DFT (r2SCAN) predicts that Y4Cu6MnS10 (P-1) has a gap slope with pressure of -0.5 meV/GPa, a calculated gap slope with log volume of 0.04 eV, a calculated least direct gap slope with log volume of 0.63 eV, a log moment slope with log volume of 0.05 and a hydrostatic bulk modulus of 88.7 GPa.